First-principles data

r2SCAN run on zinc-blende ZnSe (F-43m) finished: shear elastic modulus = 30 GPa, elastic modulus = 78 GPa [measured: shear modulus = 29.1 GPa, Young's modulus = 70.3 GPa (polycrystal, CVD material)]
r2SCAN run on Ti₅Nb₃ (#25) finished: shear elastic modulus = 29 GPa, elastic modulus = 81 GPa
r2SCAN run on ScAgGe (#189) finished: shear elastic modulus = 60 GPa, elastic modulus = 150 GPa
r²SCAN+rVV10 run on rock-salt HfN (Fm-3m) finished: shear elastic modulus = 169 GPa, elastic modulus = 425 GPa [measured: shear modulus = 202 GPa (cubic), Young's modulus = 420 GPa (ceramic, 298 K, stoichiometric, porosity unknown)]
r2SCAN run on Ti5Os (Cmmm) finished: shear elastic modulus = 70 GPa, elastic modulus = 182 GPa
r2SCAN run on BaPtGe (#198) finished: shear elastic modulus = 25 GPa, elastic modulus = 67 GPa
r2SCAN run on Ag₈IrV₇F₄₈ (#2) finished: shear elastic modulus = 8 GPa, elastic modulus = 20 GPa
r2SCAN run on Nb₉Mn₂Ge₈ (#62) finished: shear elastic modulus = 88 GPa, elastic modulus = 223 GPa